Computed values

HSE06-D3(BJ)//r2SCAN+rVV10 with a ωB97M-V cluster correction run on α-cristobalite SiO₂(101) at a single-silanol coverage of 4.9 groups/nm², etch step (*O)3SiBr + H2O(g) → (*O)2SiBr(OH) + *OH (H2O breaking the Si-O back bond), 1.63 nm² surface cell (remark: not checked against measurements) finished: E_ads of the reactant (negative if bound) = -0.60 eV, product energy relative to the separated reactants = 1.07 eV
HSE06-D3(BJ)//r2SCAN+rVV10 with a ωB97M-V cluster correction run on silicon (100) surface in the 2×1 reconstruction with one hydrogen atom at each end of every dimer, etch step (*Si)2(*SiH)CF + HF(g) → (*Si)(*SiH)CHF + *SiF (HF breaking the C-Si back bond; C in place of the reacting Si atom), 1.18 nm² surface cell (remark: not checked against measurements) finished: E_ads of the reactant (negative if bound) = -0.36 eV, product energy relative to the separated reactants = -0.92 eV